Calculations on C12H9N2O5PV (P21/m) with r²SCAN+rVV10 yield a gap slope with pressure of 24.0 meV/GPa, a theoretical gap slope with log volume of -0.56 eV, a theoretical least direct gap slope with log volume of -0.56 eV and a hydrostatic bulk modulus of 23.6 GPa. Calculations on strontium molybdate(VI) (No. 63) with r²SCAN+SOC yield a valence spin splitting of 0.00 meV, a valence spin splitting coefficient α of 0.00 eV Å, a conduction spin splitting of 0.00 meV and a conduction spin splitting coefficient α of 0.00 eV Å. Calculations on La6C2NSe3 (No. 12) with r²SCAN yield an elastic constant (C11) of 140 GPa, an elastic constant (C12) of 59.8 GPa, an elastic constant (C13) of 59.6 GPa, an elastic constant (C22) of 141 GPa, an elastic constant (C23) of 59.9 GPa and an elastic constant (C33) of 154 GPa. Calculations on La2AgZn3In4 (No. 115) with r²SCAN yield an interband ε2 (0.5 eV) of 47, an interband ε2 (0.75 eV) of 35, an interband ε2 (1 eV) of 28, an interband ε2 (1.25 eV) of 26, an interband ε2 (1.5 eV) of 24 and an interband ε2 (2 eV) of 21. With HSE06, we obtain for SrBiO(BO3) (No. 12) a theoretical band gap of 3.99 eV. With r²SCAN, we obtain for PdPtZn (No. 8) a states at Fermi level with spin-orbit coupling of 0.43 per eV per atom. With r²SCAN+rVV10, we obtain for TlLuSe2 (R-3m) a bulk over shear modulus of 1.68, a longitudinal sound speed of 3.26 km/s, a transverse sound speed of 1.88 km/s, a mean sound speed of 2.09 km/s, a Debye temperature of 206 K and a minimum lattice thermal conductivity of 0.43 W/(m K). With r²SCAN, we obtain for La2In3Si (No. 25) a plasma frequency of 2.99 eV, a rms Fermi velocity of 4.68 ×10⁵ m/s, a resistivity times mean free path of 27.5 ×10⁻¹⁶ Ω m², a lowest plasma frequency of 2.65 eV, a highest plasma frequency of 3.41 eV and a resistivity times mean free path along best axis of 21.6 ×10⁻¹⁶ Ω m².